{"formula": "gaseous YMeCl2", "case": "name: dichloro(methyl)yttrium", "xc": "ωB97X-D3(BJ)", "Y-C distance [Å]": 2.316, "Y-Cl distance (center to ligand) [Å]": 2.454, "C-Y-Cl angle [degrees]": 116, "Cl-Y-Cl angle [degrees]": 128}